DFT results

According to PET-OMAD-S (machine-learned potential), Pt2AsP3 (P21) has a polycrystalline shear modulus in the Voigt-Reuss-Hill approximation of 95.07 GPa, a Hill-averaged Young's modulus of 239.3 GPa, a highest phonon frequency at q = 0 for the cell used in the calculation of 458.1 cm-1, a Poisson's ratio (Voigt–Reuss–Hill average) of 0.259, an isotropic aggregate VP of 5.500 km s⁻¹ and a transverse acoustic velocity vT in polycrystalline form of 3.139 km s⁻¹. According to GGA-PBEsol, rhombohedral BiGaO3 (R3c, rhombohedral) has a polycrystalline shear modulus in the Voigt-Reuss-Hill approximation of 48.89 GPa, a Hill-averaged Young's modulus of 129.6 GPa, a C11 of 245.4 GPa, a C12 of 132.7 GPa and a C13 of 54.51 GPa. At the PET-OMAD-S (machine-learned potential) level, rhombohedral Cd2Hg2SeTe3 (R3m, rhombohedral) shows a polycrystalline shear modulus in the Voigt-Reuss-Hill approximation of 11.90 GPa, a Hill-averaged Young's modulus of 32.64 GPa, a C11 of 62.31 GPa, a C12 of 33.86 GPa, a C13 of 30.68 GPa and a C33 of 66.07 GPa. At the MACE-MPA-0 (machine-learned potential) level, monoclinic CsK3Au2Sb2 (Pm, monoclinic) shows a polycrystalline shear modulus in the Voigt-Reuss-Hill approximation of 7.48 GPa, a Hill-averaged Young's modulus of 19.84 GPa, a Poisson's ratio (Voigt–Reuss–Hill average) of 0.326, an isotropic aggregate VP of 2.412 km s⁻¹, a transverse acoustic velocity vT in polycrystalline form of 1.225 km s⁻¹ and a θD from elastic constants of 122.7 K. According to MACE-MPA-0 (machine-learned potential), rhombohedral LiScPb2O6 (R3, rhombohedral) has a polycrystalline shear modulus in the Voigt-Reuss-Hill approximation of 51.55 GPa, a Hill-averaged Young's modulus of 129.6 GPa, a C11 of 164.7 GPa, a C12 of 62.62 GPa, a C13 of 47.95 GPa and a C33 of 156.1 GPa. At the GGA-PBEsol level, trigonal LaCoPoO6 (P312, trigonal) shows a polycrystalline shear modulus in the Voigt-Reuss-Hill approximation of 52.97 GPa, a Hill-averaged Young's modulus of 141.1 GPa, a C11 of 237.9 GPa, a C12 of 122.2 GPa and a C13 of 99.44 GPa. At the GGA-PBEsol level, tetragonal CuHg2InSe4 (I-4, tetragonal) shows a polycrystalline shear modulus in the Voigt-Reuss-Hill approximation of 18.16 GPa, a Hill-averaged Young's modulus of 49.24 GPa, a C11 of 70.95 GPa, a C12 of 50.38 GPa, a C13 of 49.97 GPa and a C33 of 70.02 GPa. According to PET-OMat-S (machine-learned potential), orthorhombic W2CoRh (Pmm2, orthorhombic) has a polycrystalline shear modulus in the Voigt-Reuss-Hill approximation of 100.8 GPa, a Hill-averaged Young's modulus of 268.5 GPa, a Poisson's ratio (Voigt–Reuss–Hill average) of 0.332, an isotropic aggregate VP of 5.078 km s⁻¹, a transverse acoustic velocity vT in polycrystalline form of 2.545 km s⁻¹ and a θD from elastic constants of 351.6 K. At the PET-OMat-S (machine-learned potential) level, rhombohedral In5Al2As7 (R3m, rhombohedral) shows a polycrystalline shear modulus in the Voigt-Reuss-Hill approximation of 28.39 GPa, a Hill-averaged Young's modulus of 72.23 GPa, a C11 of 95.17 GPa, a C12 of 33.78 GPa, a C13 of 28.31 GPa and a C33 of 103.9 GPa. At the GGA-PBEsol level, rhombohedral NaH3N3C3O3Cl (R3m, rhombohedral) shows a polycrystalline shear modulus in the Voigt-Reuss-Hill approximation of 2.98 GPa, a Hill-averaged Young's modulus of 8.37 GPa, a C11 of 39.69 GPa, a C12 of 27.86 GPa and a C13 of 6.51 GPa. According to SevenNet-0 (machine-learned potential), tetragonal LaLuCu2O2Se2 (P4mm, tetragonal) has a polycrystalline shear modulus in the Voigt-Reuss-Hill approximation of 21.29 GPa, a Hill-averaged Young's modulus of 58.77 GPa, a C11 of 148.4 GPa, a C12 of 54.93 GPa, a C13 of 57.31 GPa and a C33 of 107.5 GPa. According to PET-OMAD-S (machine-learned potential), SrY3Si4 (Cm) has a polycrystalline shear modulus in the Voigt-Reuss-Hill approximation of 52.19 GPa, a Hill-averaged Young's modulus of 127.7 GPa, a highest phonon frequency at q = 0 for the cell used in the calculation of 357.7 cm-1, a mixing energy relative to YSi and SrSi in the Cmcm structure of 61.65 meV atom⁻¹, a Poisson's ratio (Voigt–Reuss–Hill average) of 0.223 and an isotropic aggregate VP of 5.783 km s⁻¹. At the GFN1-xTB (tight binding) level, monoclinic Pb3CdTe4 (C2/m, monoclinic) shows a polycrystalline shear modulus in the Voigt-Reuss-Hill approximation of 27.18 GPa, a Hill-averaged Young's modulus of 72.53 GPa, a Poisson's ratio (Voigt–Reuss–Hill average) of 0.335, an isotropic aggregate VP of 3.554 km s⁻¹, a transverse acoustic velocity vT in polycrystalline form of 1.772 km s⁻¹ and a θD from elastic constants of 190.8 K. According to PET-OMAD-S (machine-learned potential), Ti6PtAg (Pm-3) has a polycrystalline shear modulus in the Voigt-Reuss-Hill approximation of 65.28 GPa, a Hill-averaged Young's modulus of 168.7 GPa, a C11 of 226.7 GPa, a C12 of 89.24 GPa, a C44 of 63.07 GPa and a Poisson's ratio (Voigt–Reuss–Hill average) of 0.292. At the SevenNet-0+D3(BJ) (machine-learned potential) level, monoclinic KLiMg3O4 (Cm, monoclinic) shows a polycrystalline shear modulus in the Voigt-Reuss-Hill approximation of 38.28 GPa, a Hill-averaged Young's modulus of 96.08 GPa, a Poisson's ratio (Voigt–Reuss–Hill average) of 0.255, an isotropic aggregate VP of 6.509 km s⁻¹, a transverse acoustic velocity vT in polycrystalline form of 3.733 km s⁻¹ and a θD from elastic constants of 535.0 K. At the SevenNet-l3i5 (machine-learned potential) level, BaEu4La (P4/mmm) shows a polycrystalline shear modulus in the Voigt-Reuss-Hill approximation of 5.14 GPa, a Hill-averaged Young's modulus of 13.60 GPa, a C11 of 20.61 GPa, a C12 of 5.14 GPa, a C13 of 11.75 GPa and a C33 of 18.66 GPa. According to PET-OMAD-S (machine-learned potential), monoclinic AsTeS (C2/m, monoclinic) (remark: doubtful: it relaxed to a cell whose proportions differ from the given one's by over 8%) has a polycrystalline shear modulus in the Voigt-Reuss-Hill approximation of 6.83 GPa, a Hill-averaged Young's modulus of 18.76 GPa, a Poisson's ratio (Voigt–Reuss–Hill average) of 0.372, an isotropic aggregate VP of 2.542 km s⁻¹, a transverse acoustic velocity vT in polycrystalline form of 1.146 km s⁻¹ and a θD from elastic constants of 131.7 K. At the MACE-MPA-0 (machine-learned potential) level, trigonal Lu2CuAl3 (P3m1, trigonal) shows a polycrystalline shear modulus in the Voigt-Reuss-Hill approximation of 55.04 GPa, a Hill-averaged Young's modulus of 134.8 GPa, a C11 of 172.2 GPa, a C12 of 48.23 GPa, a C13 of 49.99 GPa and a C33 of 109.7 GPa. At the PET-OMat-S (machine-learned potential) level, Cd3Mg2S3Se2 (R3m) shows a polycrystalline shear modulus in the Voigt-Reuss-Hill approximation of 16.95 GPa, a Hill-averaged Young's modulus of 45.64 GPa, a C11 of 77.14 GPa, a C12 of 38.23 GPa, a C13 of 33.18 GPa and a C33 of 82.59 GPa. At the MACE-MPA-0+D3(BJ) (machine-learned potential) level, monoclinic GeBiTe2Se (C2, monoclinic) shows a polycrystalline shear modulus in the Voigt-Reuss-Hill approximation of 14.36 GPa, a Hill-averaged Young's modulus of 36.92 GPa, a highest phonon frequency at q = 0 for the cell used in the calculation of 270.7 cm-1, a mixing energy relative to GeBiTe3 and GeBiSe3 in the P-31m structure of 9.154 meV atom⁻¹ and a Poisson's ratio (Voigt–Reuss–Hill average) of 0.285. At the DFT-LDA level, rock salt AlN shows a polycrystalline shear modulus in the Voigt-Reuss-Hill approximation of 241.3 GPa, a Hill-averaged Young's modulus of 560.9 GPa, a C11 of 484.5 GPa, a C12 of 172.8 GPa, a C44 of 323.5 GPa and a Poisson's ratio (Voigt–Reuss–Hill average) of 0.162. When AlN (P63mc) is measured, the shear modulus is 131 GPa (ceramic, average over several tests, plate impact tests), the Young's modulus is 340 GPa (98% AlN ceramic) and the Poisson's ratio is 0.25 (ceramic, hot-pressed). At the PET-OMAD-S+D3(BJ) (machine-learned potential) level, CdSb2 (P43212) shows a polycrystalline shear modulus in the Voigt-Reuss-Hill approximation of 12.32 GPa, a Hill-averaged Young's modulus of 33.59 GPa, a C11 of 53.24 GPa, a C12 of 32.81 GPa, a C13 of 34.72 GPa and a C33 of 56.16 GPa. At the SevenNet-0+D3(BJ) (machine-learned potential) level, monoclinic RhAlI6 (C2, monoclinic) shows a polycrystalline shear modulus in the Voigt-Reuss-Hill approximation of 9.30 GPa, a Hill-averaged Young's modulus of 23.88 GPa and a Poisson's ratio (Voigt–Reuss–Hill average) of 0.284. According to MACE-MPA-0 (machine-learned potential), Y2AgAuTe (P-6m2) has a polycrystalline shear modulus in the Voigt-Reuss-Hill approximation of 21.55 GPa, a Hill-averaged Young's modulus of 58.10 GPa, a C11 of 108.9 GPa, a C12 of 69.32 GPa, a C13 of 36.08 GPa and a C33 of 87.44 GPa.